Compound; Symmetry; Case; Method; Remark; Result; lab value
orthorhombic Al2PSbO8; Cmmm, #65; -; MACE-MPA-0 (machine-learned potential); without LO-TO splitting; highest optical phonon frequency at Γ 857 1/cm; -
orthorhombic MgHgCdS3; Imm2, #44; -; HISS+SOC; -; computed minimum direct band gap 2.431 eV; -
IrRh3; Pm-3m; -; AM05; -; "electronic density of states near the Fermi level (within about 0.2 eV) 1.220 states/eV per atom; average Fermi velocity 5.043 10⁵ m/s"; -
SiSn; Cm; -; DFT-r2SCAN; -; "mass density 4.533 g/cc; mean distance to the closest neighbouring atom 2.493 Å; lattice parameter along the a axis 14.04 Å; b 4.210 Å; cell length c 6.021 Å; lattice parameter β (conventional cell) 115.0 deg"; -
hexagonal WTaSi2; P-6m2, #187; -; DFT-PBEsol; without LO-TO splitting; highest optical phonon frequency at Γ 424 1/cm; -
NbW3CN3; P3m1; -; AM05; -; electronic density of states near the Fermi level (within about 0.2 eV) 0.382 states/eV per atom; -
tetragonal ordered Ba0.5Sr0.5CuSF; P4mm, #99; -; DFT-PBEsol; doubtful; hole eff. mass (directional harmonic avg.) 0.856 m0; -
monoclinic I2Br; C2, #5; ε_[010] = +1%, uniaxial; HSE06+D3; doubtful: it relaxed to a cell whose proportions differ from the given one's by over 8%; lowest q = 0 optical phonon frequency ν_opt (minus sign if imaginary) 19.49 1/cm; -
rhombohedral MgTa2C; R3m, #160; -; DFT-PBEsol; -; cell volume per atom 15 Å3/atom; -
CaLaPt2Zn2; P-3m1; -; DFT-r2SCAN; -; lowest q = 0 optical phonon frequency ν_opt (minus sign if imaginary) 59.52 1/cm; -
monoclinic ordered Cd0.5Zn0.5S0.25Te0.5Se0.25; Pm, #6; -; PET-MAD-S 1.6 (machine-learned potential); -; "shear sound speed (polycrystalline) 1.906 km s⁻¹; θD from the mean sound velocity 210.0 K"; -
orthorhombic Cs2PbSb2; Ibam, #72; -; DFT-r2SCAN; without LO-TO splitting; highest optical phonon frequency at Γ 148 1/cm; -
triclinic Ge4RuP4; P1, #1; ε_biax = -3% in the (001) plane; DFT-HSE06; without LO-TO splitting; highest optical phonon frequency at Γ 449 1/cm; -
orthorhombic ordered Ga0.8Al0.2N; Imm2, #44; -; DFT-PBEsol; -; computed minimum direct band gap 2.076 eV; Ga0.8Al0.2N (alloy, P63mc): optical gap 3.88 eV (film, n-type, on sapphire, from transmission cut-off near 320 nm, nominal composition, optical transmission)
tetragonal Sr4SbBiO; I4mm, #107; -; SevenNet-0 (machine-learned potential); -; cell volume per atom 32 Å3/atom; -
SnSiO4; I-4; -2.4% uniaxial strain along [100]; DFT-PBEsol; -; cell volume per atom 17 Å3/atom; -